HSE06 gives an O vacancy with added H near the interface of SiO2 on the polar faces of GaN (0.7 Å into the amorphous SiO2 from interface 1, the Ga face, (0001), of GaN against SiO2) (remark: one site in one model; the passivant doesn't stay bonded at the defect; not checked against measurements) a binding energy (positive if bound) relative to interstitial H 3.9 Å into the amorphous SiO2 (Fermi level at the VBM of GaN) of -1.37 eV.